Calculations on Al₂SrSe₄ (Cccm) with r2SCAN with independent particles and G0W0's gap, where absorption reaches 1 per μm (remark: by direct transitions alone, 0.12 eV above the indirect gap) yield an E(α = 1 μm⁻¹) of 4.86 eV.
Calculations on LaOS (C2/m) with r2SCAN with independent particles and G0W0's gap, where absorption reaches 1 per μm (remark: by direct transitions alone, 0.35 eV above the indirect gap) yield an E(α = 1 μm⁻¹) of 4.22 eV.
With r2SCAN with independent particles and r2SCAN's gap, where absorption reaches 1 per μm, we obtain for CaBaSi (P4/nmm) an E(α = 1 μm⁻¹) of 0.25 eV.
Calculations on NbTl₃Te₄ (I4̄3m) (gap: HSE06, wavelength: 589, thickness: 500) with r2SCAN+rVV10 with independent particles and HSE06's gap, where absorption reaches 1 per μm yield an E(α = 1 μm⁻¹) of 1.85 eV.
With r2SCAN+rVV10 with independent particles and HSE06's gap, where absorption reaches 1 per μm, we obtain for Sn3F8 (P21/c) (remark: by direct transitions alone, 0.20 eV above the indirect gap) an E(α = 1 μm⁻¹) of 4.70 eV.
With r2SCAN+rVV10 with independent particles and HSE06's gap, where absorption reaches 1 per μm, we obtain for 2H-CuAlO2 (P63/mmc) (remark: by direct transitions alone, 0.40 eV above the indirect gap) an E(α = 1 μm⁻¹) of 3.92 eV.
Calculations on KP₂N₃F₂ (Pnc2) (gap: HSE06, wavelength: 589, thickness: 500) with r2SCAN with independent particles and HSE06's gap, where absorption reaches 1 per μm yield an E(α = 1 μm⁻¹) of 6.40 eV.
Calculations on selenious anhydride (P4₂/mbc) (gap: HSE06, wavelength: 589, thickness: 500) with r2SCAN+rVV10 with independent particles and HSE06's gap, where absorption reaches 1 per μm (remark: by direct transitions alone, 0.28 eV above the indirect gap) yield an E(α = 1 μm⁻¹) of 5.34 eV.
Calculations on SnBaH (P2₁/m) (gap: G0W0, wavelength: 1064, thickness: 500) with r2SCAN with independent particles and G0W0's gap, where absorption reaches 1 per μm (remark: by direct transitions alone, 0.52 eV above the indirect gap) yield an E(α = 1 μm⁻¹) of 1.02 eV.
Calculations on dipotassium tritelluride (Immm) with r2SCAN+rVV10 with independent particles and HSE06's gap, where absorption reaches 1 per μm (remark: by direct transitions alone, 0.47 eV above the indirect gap) yield an E(α = 1 μm⁻¹) of 1.75 eV.
With r2SCAN with independent particles and G0W0's gap, where absorption reaches 1 per μm, we obtain for AgNaS (P4/nmm) (gap: G0W0, wavelength: 589, thickness: 500) an E(α = 1 μm⁻¹) of 1.54 eV.
With r2SCAN+rVV10 with independent particles and HSE06's gap, where absorption reaches 1 per μm, we obtain for silver(I) metaphosphate (P2₁2₁2₁) (gap: HSE06, wavelength: 1550, thickness: 500) (remark: 0.56 eV above the gap) an E(α = 1 μm⁻¹) of 4.58 eV.
With an independent-particle absorption spectrum (r2SCAN, shifted to G0W0's gap), we obtain for Ba2TiSnO6 (R-3m) an E(α = 1 μm⁻¹) of 4.53 eV, a birefringence at 230 nm of 0.130, a refractive index n (λ = 230 nm) of 2.97 and a calculated energy of the absorption threshold above the fundamental gap of 0.22 eV.
With r2SCAN+rVV10 with independent particles and HSE06's gap, where absorption reaches 1 per μm, we obtain for KSbBr₄ (P2/c) (remark: by direct transitions alone, 0.17 eV above the indirect gap) an E(α = 1 μm⁻¹) of 3.72 eV.
With r2SCAN+rVV10 with independent particles and r2SCAN+rVV10's gap, where absorption reaches 1 per μm, we obtain for CaLi₂Na₂P₂ (R3̄m) (remark: by direct transitions alone, 0.52 eV above the indirect gap) an E(α = 1 μm⁻¹) of 2.13 eV.
Calculations on antimony sulfide bromide (Pnma) with an independent-particle absorption spectrum (r2SCAN+D4, shifted to HSE06's gap) (remark: by direct transitions alone, 0.22 eV above the indirect gap) yield an E(α = 1 μm⁻¹) of 2.63 eV.
With r2SCAN with independent particles and HSE06's gap, where absorption reaches 1 per μm, we obtain for Li4Cd3ZnP4 (I-42m) (gap: HSE06, wavelength: 1550, thickness: 500) an E(α = 1 μm⁻¹) of 1.68 eV.
Calculations on LiK₄CsSb₂ (P6₃/mmc) (gap: G0W0, wavelength: 589, thickness: 50) with r2SCAN+rVV10 with independent particles and G0W0's gap, where absorption reaches 1 per μm yield an E(α = 1 μm⁻¹) of 1.79 eV.
With an independent-particle absorption spectrum (r2SCAN+D3, shifted to HSE06's gap), we obtain for NbS₂I₂ (C2/m) (remark: by direct transitions alone, 0.44 eV above the indirect gap) an E(α = 1 μm⁻¹) of 2.60 eV.
Calculations on RbNbSeS2 (Cmc21) (gap: HSE06, wavelength: 589, thickness: 500) with r2SCAN with independent particles and HSE06's gap, where absorption reaches 1 per μm yield an E(α = 1 μm⁻¹) of 1.32 eV.
With an independent-particle absorption spectrum (r2SCAN+D4, shifted to HSE06's gap), we obtain for Ti₂N₂IBr (Cmcm) an E(α = 1 μm⁻¹) of 0.66 eV, an electronic contribution to the relative permittivity at the independent-particle level of 8.54, a polarization anisotropy of the absorption onset of 1.07 eV, an absorption coefficient at 1550 nm of 3.39 per μm and a calculated energy of the absorption threshold above the fundamental gap of 0.00 eV.
With r2SCAN with independent particles and HSE06's gap, where absorption reaches 1 per μm, we obtain for Rb₆Te₂O₃F₂ (P3m1) an E(α = 1 μm⁻¹) of 3.02 eV.
With r2SCAN+rVV10 with independent particles and HSE06's gap, where absorption reaches 1 per μm, we obtain for BaLiSb (P6₃/mmc) (remark: by direct transitions alone, 0.23 eV above the indirect gap) an E(α = 1 μm⁻¹) of 1.48 eV.
Calculations on Sn₂Cs₃Br₉ (P3m1) (gap: HSE06, wavelength: 589, thickness: 50) with r2SCAN with independent particles and HSE06's gap, where absorption reaches 1 per μm (remark: by direct transitions alone, 0.15 eV above the indirect gap) yield an E(α = 1 μm⁻¹) of 1.60 eV.
With r2SCAN+rVV10 with independent particles and HSE06's gap, where absorption reaches 1 per μm, we obtain for Sn₄CaLi₄Te₇ (P3̄m1) an E(α = 1 μm⁻¹) of 1.27 eV.
With r2SCAN with independent particles and HSE06's gap, where absorption reaches 1 per μm, we obtain for K₂CdSe₂O₆ (R3̄m) (remark: by direct transitions alone, 0.21 eV above the indirect gap) an E(α = 1 μm⁻¹) of 5.68 eV.
With an independent-particle absorption spectrum (r2SCAN, shifted to HSE06's gap), we obtain for Hg₃GeF₆ (R3̄) (remark: by direct transitions alone, 0.44 eV above the indirect gap) an E(α = 1 μm⁻¹) of 3.36 eV.
With r2SCAN with independent particles and r2SCAN's gap, where absorption reaches 1 per μm, we obtain for zinc-blende GaP (F-43m) (remark: by direct transitions alone, 0.58 eV above the indirect gap) an E(α = 1 μm⁻¹) of 2.42 eV.
Calculations on AlGaSb₂ (P3m1) with r2SCAN+rVV10 with independent particles and r2SCAN+rVV10's gap, where absorption reaches 1 per μm yield an E(α = 1 μm⁻¹) of 0.85 eV.
Calculations on germanium disulphide (Cmc2₁) (gap: HSE06, wavelength: 589, thickness: 500) with r2SCAN with independent particles and HSE06's gap, where absorption reaches 1 per μm (remark: 0.41 eV above the gap) yield an E(α = 1 μm⁻¹) of 2.83 eV.
With r2SCAN+rVV10 with independent particles and G0W0's gap, where absorption reaches 1 per μm, we obtain for Ba₅H₂O₂I₄ (Cmcm) (gap: G0W0, wavelength: 355, thickness: 500) an E(α = 1 μm⁻¹) of 5.72 eV.
Calculations on CuBaNaO₃ (P2/m) with r2SCAN+rVV10 with independent particles and HSE06's gap, where absorption reaches 1 per μm (remark: by direct transitions alone, 0.07 eV above the indirect gap) yield an E(α = 1 μm⁻¹) of 2.58 eV.